Calculated properties

RPBE molecular dynamics run on bare monoclinic HfO2(-111), one impact of a neutral 5 eV O atom, incident along the normal, aimed at a point 0.1 Å from the highest Hf atom, on a line that passes 1.69 Å from O at the top and 0.10 Å from Hf 0.9 Å below the top, slab at 0 K (remark: not checked against measurements; one trajectory, not a mean) finished: number of broken bonds remaining in the slab = 0.00
ωB97M(2)//PBE0-D3(BJ) run on the gas-phase reaction GaF3(SMe2) → GaF3 + Me2S (remark: this method missed its lab check) finished: bond-breaking enthalpy at 298 K = 127.2 kJ mol⁻¹
r2SCAN on r2SCAN+rVV10 geometries run on α-cristobalite SiO2(101) with 2.4 OSiMe3 and 2.4 OH per nm², C atom (in a molecule with no bond to the surface; bonded to H and 2 O) of intact adsorbed HCOOH, coverage 0.61 per nm² (remark: one of several forms of this termination; at best metastable, as a reacted form is lower; less sure, as electrons probably drifted into a level that the hole pulls down) finished: net Bader charge of the core-ionized carbon atom, core-hole charge included = 0.52 e, gain in QTAIM electron population of the adsorbate due to the core hole (exaggerates the charge transfer) = 0.17
harmonic transition-state theory on rev-vdW-DF2 run on the reaction AlH2(Me-amd)* → AlH(Me-amd)* + H* on Rh(111), Me-amd: N,N'-dimethylacetamidinate (remark: this method missed its lab check on barriers; a bond is so stretched that an adsorbate may be little more than its pieces; the path may not begin at the reactant's pose; no saddle was found on the path) finished: log10(kf/s⁻¹) at 200 °C = 13.0, log10(kf/s⁻¹) at 300 °C = 13.1, log10(kf/s⁻¹) at 400 °C = 13.1